Calculated properties

HfZrV2O8 (C222) by DFT-PBEsol -> density 5.624 g/cm³, mean nearest-neighbor separation 1.948 angstrom, lattice parameter a 5.436 angstrom, unit-cell edge length b 9.986 angstrom, lattice constant c 5.435 angstrom, ⟨d_NN⟩ (V site, 6-fold coordination) 1.941 angstrom
ordered AgIn0.5Ga0.5Se2 (I-4) by DFT-PBEsol -> density 5.771 g/cm³, mean nearest-neighbor separation 2.494 angstrom, lattice parameter a 5.984 angstrom, lattice constant c 11.51 angstrom, ⟨d_NN⟩ (Se site, 4-fold coordination) 2.561 angstrom
LiAgF2 (R-3m) by DFT-PBE -> density 5.025 g/cm³, mean nearest-neighbor separation 2.063 angstrom, lattice parameter a 3.043 angstrom, lattice constant c 18.89 angstrom, minimum pair distance r_min around Ag sites 2.079 angstrom
ordered NaLiSe0.5Te0.5 (P4mm) by DFT (LDA) -> density 3.509 g/cm³, mean nearest-neighbor separation 2.725 angstrom, lattice parameter a 4.262 angstrom, lattice constant c 6.940 angstrom, ⟨d_NN⟩ (Li site, 12-fold coordination) 2.960 angstrom